Calculated properties

When the Si-Sc pair (Si_Al–Sc_Al) in wurtzite aluminum nitride (charge 0, spin 1/2, about C1 symmetry, nucleus: Al with 4 N at 1.90 to 1.94 Å, 2.94 Å from the atom with the most spin) is calculated with PBEsol on HSE06 geometries (remark: the isotropic part lacks core polarization), the ²⁷Al Fermi contact coupling A_iso is 46.1 MHz and the b(²⁷Al) = (A∥ − A_iso)/2 is 9.31 MHz.

When a Ta interstitial defect (Ta_i) in α-aluminium oxide (charge 0, spin 1/2, about C1 symmetry, nucleus: Al with 5 O at 1.78 to 2.06 Å, 2.31 Å from the atom with the most spin) is calculated with r2SCAN on HSE06 geometries (remark: the isotropic part lacks core polarization), the ²⁷Al Fermi contact coupling A_iso is -21.8 MHz and the b(²⁷Al) = (A∥ − A_iso)/2 is 0.81 MHz.